DFT results

According to r²SCAN, monoclinic Zr3TaSe7Te (Cm, #8) has a DOS within ~0.4 eV of E_F of 0.315 states/eV per atom.
According to rVV10, As substituting for Te (site 3 of 3) in Hf2TiSe3Te3 (P3m1) (1 in 12) has a DOS within ~0.4 eV of E_F of 0.290 states/eV per atom.
At the HSE03 level, a beryllium-for-cobalt substitution in γ′-TaCo3 (8.33% Be doping) shows a DOS within ~0.4 eV of E_F of 0.439 states/eV per atom.
At the HSE level, a neutral He interstitial in TaBi6O12 (R-3) (38-atom cell) (remark: doubtful: the cells may differ in a second way, such as a distortion that only some of them made, so their differences needn't come from the stated change) shows a DOS within ~0.4 eV of E_F of 0.001 states/eV per atom.
According to LDA, a neutral missing indium atom in tetragonal FeNi2InC (P4/mmm, #123) (supercell of 30 atoms) (remark: not the ground state) has a DOS within ~0.4 eV of E_F of 0.861 states/eV per atom, a spin polarisation of the electronic states near the Fermi level of -20.06 %, a total spin magnetic moment of the cell of 10.21 Bohr magnetons and a max. atomic spin moment m_s of 2.153 Bohr magnetons.
At the GGA-PBEsol level, a neutral missing platinum atom in tetragonal NbRh2Pt (P4/mmm, #123) (supercell of 32 atoms) shows a DOS within ~0.4 eV of E_F of 0.590 states/eV per atom.
At the GGA-PBEsol level, HfRhPdSn (F-43m) shows a DOS within ~0.4 eV of E_F of 0.576 states/eV per atom.
At the r²SCAN level, tetragonal CaLaCo4Ge4 (P4/mmm, #123) shows a DOS within ~0.4 eV of E_F of 0.632 states/eV per atom.
According to r²SCAN+D4, La4Cu2O (I4/mmm) has a DOS within ~0.4 eV of E_F of 0.774 states/eV per atom.
At the SCAN level, orthorhombic Y4CS2 (Cmmm, #65) shows a DOS within ~0.4 eV of E_F of 0.462 states/eV per atom.
At the r²SCAN+SOC level, a zirconium-for-vanadium substitution in cubic VCo3 (Pm-3m, #221) (1 in every 8 substituted) shows a DOS within ~0.4 eV of E_F of 0.868 states/eV per atom.
At the LDA level, NiSb2 (Pa-3) shows a DOS within ~0.4 eV of E_F of 0.384 states/eV per atom.